Calculated properties

Be2SnGeAs4 (I-4), +2% biaxial strain in the (001) plane, other dimensions held; DFT-HSE06; lowest zone-centre optic mode frequency (negative when imaginary): 95.69 cm⁻¹
rhombohedral AgYTe$_2$ (No. 160); vdW-DF2; atomic volume: 40.1 Å³ per atom
HfSiO4 (P63mc), on the lattice of TiSiO4; DFT-PBEsol; lowest zone-centre optic mode frequency (negative when imaginary): -211.2 cm⁻¹
monoclinic MgHgS$_2$ (No. 8); optB88-vdW; average electron effective mass: 0.14 m₀
tetragonal YPd$_5$Ga (No. 123); DFT-r2SCAN; ab-plane electron-phonon resistivity at 300 K: 8.883 μΩ·cm; phonon-limited electrical resistivity ρ$_c$ at 300 K: 9.970 μΩ·cm; electron-phonon coupling strength λ: 0.142; conduction-electron mean free path at 300 K: 20.59 nm
CaSiTeO6 (P-6c2), +4.5% uniaxial strain along [0001]; DFT-HSE06; calculated smallest direct gap: 5.594 eV
rhombohedral Zr$_4$CN$_3$ (No. 166), P = 6 GPa; PET-MAD-S 1.6 (machine-learned potential) (remark: without LO-TO splitting); highest optical phonon frequency at Γ: 582 cm⁻¹
tetragonal Sn$_2$SSe (No. 141), P = 2 GPa; DFT-HSE06; atomic volume: 25.1 Å³ per atom